Calculated properties

At the r2SCAN+rVV10 level, the reaction Al(CH3)3(g) → Al(CH3)2* + CH3* (dissociative adsorption) at two bonded surface atoms (bare Ge and bare Ge) on otherwise H-covered Ge(110) (1.36 nm² cell) (remark: the saddle may be that of another motion) shows a TS distance between the Al and Ge atoms that become bonded of 2.74 Å, a TS distance between the C and Ge atoms that become bonded of 2.94 Å, a R(Al-C) in the transition-state geometry, bond broken of 2.01 Å and a lower bound on the imaginary frequency of the transition state of 49 cm-1.